Simulation summary

According to r2SCAN meta-GGA, Pd migration by the vacancy mechanism in W (space group Pm-3n) (on W's site, paired with a vacancy of W) has a q_Bader(Pd) at the transition state of -0.79 e, a μ(Pd) at the transition state of 0 μB, a relaxation volume ΔV_rel at the transition state of -6.3 Å3 and a minimum Pd-W distance at the transition state of 2.55 angstrom.